First-principles data

formula & symmetry & case & functional & remark & result \\
\hline
SnAg$_2$MgTe$_2$Se$_2$ & No. 42 & - & WC & - & theoretical band gap E$_g$ 0.00 eV \\
Heusler FeCo2Ge & Fm-3m & Au substituting for Ge, 1 in 8 & DFT-r2SCAN & doubtful & spin polarization near E$_F$ 14.86 % \\
PbBrI & No. 62 & (001) face, 10.6 Å thin film & HSEsol & - & VBM depth below vacuum 7.05 eV \\
ordered ZrS$_{1.75}$Se$_{0.25}$ & No. 8 & isolated sheet, 2-layer & HSE06+D3 & - & theoretical band gap E$_g$ 1.75 eV \\
Co$_8$WNb$_2$Ta & No. 156 & hafnium substitutional on niobium (next to 12 Co, 1 Nb and 3 W), on 1 of 6 sublattice sites & DFT-r2SCAN & - & near-Fermi-level density of states (DOS, window half-width ≈ 0.4 eV) 1.392 states/eV per atom \\
ZnSn$_7$O$_8$ & No. 38 & neutral tin vacancy (site 1 of 5), 32-atom simulation cell, with respect to the elemental phases & HSE06+D3(BJ) & doubtful: it includes the strain energy of another functional's geometry & ΔE$_f$ 2.61 eV \\
MoHf$_4$Ge$_3$ & No. 140 & (101) face, 9.3 Å thin film & DFT-HSE06 & - & work function Φ 3.83 eV \\
GaFrP & No. 71 & silicon substitutional on phosphorus, 10% Si doping & DFT-r2SCAN & - & lattice constant a 3.906 Å; length of lattice vector b 9.680 Å; c-axis lattice parameter 11.04 Å; average bond length at the dopant site (2 nearest neighbors) 2.332 Å; change in average atomic volume 0.794 % \\
CaCs$_2$I$_3$Cl & No. 71 & - & DFT-r2SCAN & - & theoretical band gap E$_g$ 4.75 eV \\
Mn$_2$Ge & No. 194 & - & MS-B86bl & - & total magnetic moment per atom 1.37 Bohr magnetons per atom \\
ordered Si$_{0.5}$Sn$_{0.5}$ & No. 199 & (001) face, H-capped slab of thickness 14.3 Å & r²SCAN+SOC & doubtful: it includes the strain energy of another functional's geometry & excess energy per unit surface area vs. the bulk and free H$_2$ molecules 0.010 J/m2 \\
InPd$_2$La$_3$Mg$_3$ & No. 189 & (10$\bar{1}$0) face, 19.6 Å thin film & DFT-PBEsol & - & near-Fermi-level density of states (DOS, window half-width ≈ 0.2 eV) 0.784 states/eV per atom \\
Rb$_2$HOCl & No. 11 & - & DFT-PBEsol & - & electron band mass 0.42 m0 \\
InLa$_4$Te$_3$ & No. 139 & lead substitutional on indium, on 1 of 4 sublattice sites & DFT (LDA) & doubtful: it includes the strain energy of another functional's geometry & energy of substitution -0.53 eV \\
Co2Pt & C2/m & - & PET-OMat-S (machine-learned potential) & - & V/N 12.6 Å³/atom \\
Rb$_3$HCl$_2$ & - & film, in (11$\bar{2}$0) orientation,, t$_{film}$ ≈ 9 Å, surface ∥ parent {110}_cubic & HSEsol & - & E$_{vac}$ − E$_{CBM}$ 0.80 eV \\